First-principles data

Within r²SCAN, ScPdAg2 in Pmmn is found to have a states at the Fermi level per eV per atom of its element (Sc 3d) of 0.82, a states at the Fermi level per eV per atom of its element (Pd 4d) of 0.14 and a states at the Fermi level per eV per atom of its element (Ag 4d) of 0.029.

Within r²SCAN, Co2Ho3Ge3 in #63 is found to have a states at the Fermi level per eV per atom of its element (Ho 5d) of 0.30, a states at the Fermi level per eV per atom of its element (Co 3d) of 0.52, a states at the Fermi level per eV per atom of its element (Ge 4s) of 0.011 and a states at the Fermi level per eV per atom of its element (Ge 4p) of 0.16.

MnTi4Sb2 in #140 was studied in r²SCAN, where its states at the Fermi level per eV per atom of its element (Ti 3d) equals 0.53, its states at the Fermi level per eV per atom of its element (Mn 3d) equals 0.43, its states at the Fermi level per eV per atom of its element (Sb 5s) equals 0.006 and its states at the Fermi level per eV per atom of its element (Sb 5p) equals 0.072.

Within r²SCAN, orthorhombic CoMnSi is found to have a states at the Fermi level per eV per atom of its element (Mn 3d) of 0.22, a states at the Fermi level per eV per atom of its element (Co 3d) of 0.24 and a states at the Fermi level per eV per atom of its element (Si 3p) of 0.12.

Within r²SCAN, Rh5CrV2 in #55 is found to have a states at the Fermi level per eV per atom of its element (V 3d) of 0.77, a states at the Fermi level per eV per atom of its element (Cr 3d) of 0.49 and a states at the Fermi level per eV per atom of its element (Rh 4d) of 0.36.

Within r²SCAN, In2Ni4Ca3 in #12 is found to have a states at the Fermi level per eV per atom of its element (Ca 3d) of 0.29, a states at the Fermi level per eV per atom of its element (Ni 3d) of 0.70, a states at the Fermi level per eV per atom of its element (In 5s) of 0.057 and a states at the Fermi level per eV per atom of its element (In 5p) of 0.75.

LaAuZn4 in Cmcm was studied in r²SCAN, where its states at the Fermi level per eV per atom of its element (La 5d) equals 1.32, its states at the Fermi level per eV per atom of its element (La 4f) equals 0.14, its states at the Fermi level per eV per atom of its element (Au 5d) equals 0.058 and its states at the Fermi level per eV per atom of its element (Zn 3d) equals 0.008.

Gd5Ge3C in #193 was studied in r²SCAN, where its states at the Fermi level per eV per atom of its element (Gd 5d) equals 0.59, its states at the Fermi level per eV per atom of its element (Gd 4f) equals 0.040, its states at the Fermi level per eV per atom of its element (Ge 4s) equals 0.008, its states at the Fermi level per eV per atom of its element (Ge 4p) equals 0.60 and its states at the Fermi level per eV per atom of its element (C 2p) equals 0.50.